Computed values

At the LDA level, 1T-TiTe2 [P-3m1, No. 164] ([1-100] axis strained uniaxially by +1%) shows a density of electronic states g(E) within roughly 0.2 eV on either side of the Fermi level of 0.517 states/eV per atom, a mean Fermi speed of 3.863 10⁵ m/s, an energy relative to the unstrained structure of 0.620 meV atom⁻¹ and a stress along the uniaxial loading direction (positive for tension) of 0.770 GPa.
According to HSE06, 2H delafossite AuAlO2 has a frequency of the lowest Γ-point optical mode (negative values denote imaginary frequencies) of 60.23 cm^-1.
At the HSE06 level, CaLaPdAu [Amm2] (on the lattice of CaLaPdCu) shows a calculated VBM–CBM gap of 0.0 eV.
According to r2SCAN, intermetallic Cr2Pt3 [I4/mmm, No. 139] (remark: doubtful: it relaxed to a cell whose proportions differ from the given one's by over 8%) has an enthalpy of formation of -0.3 eV/atom.
According to MACE-MPA-0 (machine-learned potential), CaSn2As [P4/mmm] has a V/N of 25 Å³/atom.
At the PET-OMAD-S (machine-learned potential) level, GeSi3 [P-4m2] (+1.5% biaxial strain in the (001) plane) shows an energy relative to the unstrained structure of 3.758 meV atom⁻¹ and a mean in-plane normal stress in the tension-positive convention of 1.913 GPa.
At the PBEsol level, ordered NaAlSe1.5S0.5 [P1, No. 1] shows a calculated VBM–CBM gap of 2.7 eV.
According to SCAN+rVV10, intermetallic NbAl [C2/m, No. 12] has a density of electronic states g(E) within roughly 0.4 eV on either side of the Fermi level of 0.447 states/eV per atom.